6-atom Au cluster on clean W2N(001) in the tetragonal β-Mo2N structure type, lowest-energy isomer identified, without surface reaction by RPBE (remark: the same calculation in r2SCAN+rVV10 missed its lab check; the surface is metastable, as it has a lower form; the flat form isn't level) → cluster binding energy per atom vs. separated adatoms on the surface (positive = bound) -0.17 eV, E_(N−1) + E1 − EN (adsorbed clusters and isolated adatom) -0.57 eV, ΔE per atom relative to bulk metal -0.48 eV, binding energy per atom relative to free atoms (positive = bound) 2.94 eV, dissociation energy into adsorbed 3-atom and 3-atom clusters 0.25 eV
a 2-atom Ag cluster on bare TiN(111), ending in Ti, lowest form found, unreacted with the surface by r²SCAN+rVV10 (remark: this method missed its lab check; the program warned about an electronic state; the slab's magnetism may be an artefact) → cluster binding energy per atom vs. separated adatoms on the surface (positive = bound) 0.08 eV, E_(N−1) + E1 − EN (adsorbed clusters and isolated adatom) 0.17 eV, ΔE per atom relative to bulk metal -0.14 eV, binding energy per atom relative to free atoms (positive = bound) 3.31 eV
Ti_2 cluster on low-cristobalite SiO2(101) with 4.9 single silanol groups per square nanometre, lowest-energy isomer identified, without surface reaction by r²SCAN+rVV10 (remark: this method missed its lab check; may include a change of the surface itself; an atom lies within the surface; rests on an intact structure that is metastable against reacting with the surface; the flat form isn't level) → cluster binding energy per atom vs. separated adatoms on the surface (positive = bound) 1.33 eV, E_(N−1) + E1 − EN (adsorbed clusters and isolated adatom) 2.66 eV, ΔE per atom relative to bulk metal 2.59 eV, binding energy per atom relative to free atoms (positive = bound) 2.28 eV
4-atom In cluster on the bare MgO(100) surface, lowest-energy isomer identified, without surface reaction by HSE06+D3(BJ)//r²SCAN+rVV10 (remark: the same calculation in r2SCAN+rVV10 missed its lab check) → cluster binding energy per atom vs. separated adatoms on the surface (positive = bound) 1.09 eV, binding energy per atom relative to free atoms (positive = bound) 2.02 eV, dissociation energy into adsorbed 2-atom and 2-atom clusters 1.92 eV
Sb6 cluster on H-terminated Si(111) (one H per top Si atom), lowest-energy isomer identified, without surface reaction by r²SCAN+rVV10 (remark: this method missed its lab check; rests on an intact structure that is metastable against reacting with the surface) → cluster binding energy per atom vs. separated adatoms on the surface (positive = bound) 2.17 eV, E_(N−1) + E1 − EN (adsorbed clusters and isolated adatom) 2.67 eV, binding energy per atom relative to free atoms (positive = bound) 2.32 eV, dissociation energy into adsorbed 4-atom and 2-atom clusters 1.44 eV, dissociation energy into adsorbed 3-atom and 3-atom clusters 2.76 eV
Ag3 cluster on Ru(0001), lowest-energy isomer identified, without surface reaction by RPBE (remark: the same calculation in r2SCAN+rVV10 missed its lab check) → cluster binding energy per atom vs. separated adatoms on the surface (positive = bound) 0.03 eV, E_(N−1) + E1 − EN (adsorbed clusters and isolated adatom) 0.06 eV, ΔE per atom relative to bulk metal -0.16 eV, binding energy per atom relative to free atoms (positive = bound) 2.17 eV
5-atom Cu cluster on bare distorted cubic TaN(100), lowest-energy isomer identified, without surface reaction by r²SCAN+rVV10 (remark: this method missed its lab check; the slab's magnetism may be an artefact; a soft, vacancy-free slab, unlike the real crystal; the flat form isn't level) → cluster binding energy per atom vs. separated adatoms on the surface (positive = bound) 0.77 eV, E_(N−1) + E1 − EN (adsorbed clusters and isolated adatom) 0.89 eV, ΔE per atom relative to bulk metal 0.98 eV, binding energy per atom relative to free atoms (positive = bound) 3.16 eV, dissociation energy into adsorbed 3-atom and 2-atom clusters 0.97 eV
6-atom Al cluster on the bare GaAs(110) surface, lowest-energy isomer identified, without surface reaction by r²SCAN+rVV10 (remark: this method missed its lab check; the flat form isn't level) → cluster binding energy per atom vs. separated adatoms on the surface (positive = bound) 0.77 eV, E_(N−1) + E1 − EN (adsorbed clusters and isolated adatom) 1.11 eV, ΔE per atom relative to bulk metal 0.67 eV, binding energy per atom relative to free atoms (positive = bound) 3.07 eV, dissociation energy into adsorbed 4-atom and 2-atom clusters 1.34 eV, dissociation energy into adsorbed 3-atom and 3-atom clusters 1.78 eV